{"compound": "CdHg2MgSe4", "space_group": "I-42m", "method": "r2SCAN+rVV10 and r2SCAN", "remark": "signs depend on the cell's orientation", "e14 [C/m²]": 0.36, "e36 [C/m²]": 0.29}
{"compound": "Bi2FeO6Ti", "space_group": "P1", "method": "r2SCAN+U and HSE06", "remark": "signs depend on the cell's orientation", "e11 [C/m²]": 0.71, "e12 [C/m²]": 1.07, "e13 [C/m²]": -0.22, "e14 [C/m²]": 0.66, "e15 [C/m²]": 2.60, "e16 [C/m²]": 1.88}
{"compound": "C4Ni3O12Sr", "space_group": "R32", "method": "r2SCAN+U and HSE06", "remark": "signs depend on the cell's orientation", "e11 [C/m²]": 0.48, "e14 [C/m²]": -0.21}
{"compound": "GaInSe3TeZn", "space_group": "P1", "method": "r2SCAN+rVV10 and r2SCAN", "remark": "signs depend on the cell's orientation", "e11 [C/m²]": 0.03, "e12 [C/m²]": 0.01, "e13 [C/m²]": 0.02, "e14 [C/m²]": -0.12, "e15 [C/m²]": 0.04, "e16 [C/m²]": 0.00}
{"compound": "AgGaSe4Si", "space_group": "I-4", "method": "r2SCAN+rVV10 and r2SCAN", "remark": "signs depend on the cell's orientation", "e14 [C/m²]": 0.17, "e15 [C/m²]": -0.05, "e31 [C/m²]": -0.01, "e36 [C/m²]": 0.07}
{"compound": "AlInSe4Zn", "space_group": "I-4", "method": "r2SCAN+rVV10 and r2SCAN", "remark": "signs depend on the cell's orientation", "e14 [C/m²]": -0.17, "e15 [C/m²]": 0.07, "e31 [C/m²]": 0.05, "e36 [C/m²]": -0.23}
{"compound": "Al2Mg2N4Sr", "space_group": "Cm", "method": "r²SCAN", "remark": "signs depend on the cell's orientation", "e11 [C/m²]": -0.36, "e12 [C/m²]": -0.11, "e13 [C/m²]": 0.07, "e15 [C/m²]": -0.24, "e24 [C/m²]": 0.10, "e26 [C/m²]": -0.11}
{"compound": "HgBeS2", "space_group": "Cm", "method": "r²SCAN", "remark": "signs depend on the cell's orientation", "e11 [C/m²]": 0.43, "e12 [C/m²]": -0.04, "e13 [C/m²]": -0.18, "e15 [C/m²]": 0.21, "e24 [C/m²]": -0.18, "e26 [C/m²]": -0.19}